First-principles data

We ran PBEsol on HSE06 geometries on N on O's site next to interstitial H in alpha-quartz SiO2 [P3221] (charge +1, spin 1/2, about C1 symmetry, nucleus: O with 2 Si at 1.58 to 1.62 Å, 2.77 Å from the atom with the most spin) and found that its a<sub>iso</sub>(¹⁷O) is 0.45 MHz, its anisotropic ¹⁷O hyperfine coupling constant b (A∥ = a + 2b) is -6.32 MHz, its nuclear quadrupole coupling constant of ¹⁷O is -5.12 MHz and its net spin within the atom's Voronoi cell is 0.036 electrons. We ran DFT (r2SCAN) on the H–N complex (H<sub>i</sub>–N<sub>i</sub>) in 4H-silicon carbide [P6<sub>3</sub>mc] (4H polytype, charge 0, Cs symmetry, local vibrational mode: the 2nd highest of 8, a bend or wag of H across its bond to C) and found that its harmonic frequency is 1525 cm-1, its harmonic LVM frequency (defect nitrogen as ¹⁵N instead of ¹⁴N) is 1521 cm-1 and its harmonic frequency with ¹³C replacing one ¹²C atom 1.09 Å from the defect's H is 1523 cm-1. We ran RPBE//rev-vdW-DF2 on AlCpI2 adsorbed on Al-terminated θ-CuAl2(001) (remark: the same calculation in rev-vdW-DF2 missed its lab check; an adsorbate has partly split) and found that its energy of adsorption (negative = exothermic) is -1.04 eV and its reaction energy to form it from solid aluminum and gaseous CH<sub>4</sub>, HI and H<sub>2</sub> is 3.58 eV. We ran a collision-limit estimate on ωB97M-V//PBE0-D3(BJ) on the gas-phase reaction BMe2(NSi2H6) → BMe2 + NSi2H6 (NSi2H6: disilylamido) (remark: not checked against measurements) and found that its maximum possible log10 k∞ at 200 °C, k∞ in s⁻¹ is -42.0, its maximum possible log10 k∞ at 300 °C, k∞ in s⁻¹ is -31.1 and its maximum possible log10 k∞ at 400 °C, k∞ in s⁻¹ is -23.5.